cubic GaSb, Ir_Ga
functional: HSE
nearest-neighbor Ir-Sb distance (charge state +1): 2.54 Å
off-centre displacement of the Ir atom at charge +1: 0.01 Å
nearest-neighbor Ir-Sb distance (charge state 0): 2.52 Å
off-centre displacement of the Ir atom at charge 0: 0.22 Å
nearest-neighbor Ir-Sb distance (charge state -1): 2.52 Å
off-centre displacement of the Ir atom at charge -1: 0.19 Å